Simulation summary

Crystal; Symmetry; Theory; Remark; Result; measured
orthorhombic Pd4Ti3Si4; Immm; r2SCAN+SOC; doubtful: the average over energy may be far from the value at the Fermi level itself, and can even change the other way; near-Fermi-level density of states (DOS, window half-width ≈ 0.4 eV) 0.524 states/eV per atom; -
hexagonal zinc monoselenide; P63/mmc; r2SCAN meta-GGA; doubtful: it includes the strain energy of another functional's geometry; formation enthalpy -0.51 eV per atom; ZnSe (cubic, F-43m): formation enthalpy = -168 kJ/mol, or -0.871 eV/atom